Computed values

PET-MAD, on structures that it relaxed and DFT didn't predicts that YCu2O4(111) surface (space group C2/c, #15) (remark: on (111), next to Cu and O) has a barrier to splitting adsorbed H2 by a learned potential, which relaxed the structures of 0.30 eV, a transition-state energy for splitting H2 by a learned potential, which relaxed the structures of -0.09 eV and an energy of H2's fragments side by side by a learned potential, which relaxed the structures of -0.59 eV.
PET-MAD, on structures that it relaxed and DFT didn't gives Zr4Zn2N(111) surface (space group Fd-3m, #227) (remark: on the Zr side of (111), next to Zr) a barrier to splitting adsorbed H2 by a learned potential, which relaxed the structures of 0.08 eV, a transition-state energy for splitting H2 by a learned potential, which relaxed the structures of -0.36 eV and an energy of H2's fragments side by side by a learned potential, which relaxed the structures of -2.54 eV.
PET-MAD, on structures that it relaxed and DFT didn't predicts that the (011) surface of La6CoPd2 (space group P21/c) (remark: on (011), next to La) has a barrier to splitting adsorbed H2 by a learned potential, which relaxed the structures of 0.01 eV and a transition-state energy for splitting H2 by a learned potential, which relaxed the structures of -0.23 eV.
PET-MAD, on structures that it relaxed and DFT didn't gives UIrGe(210) surface (space group Pnma, #62) (remark: on (210), next to Ir and U) a barrier to splitting adsorbed H2 by a learned potential, which relaxed the structures of 0.18 eV, a transition-state energy for splitting H2 by a learned potential, which relaxed the structures of -0.21 eV and an energy of H2's fragments side by side by a learned potential, which relaxed the structures of -1.34 eV.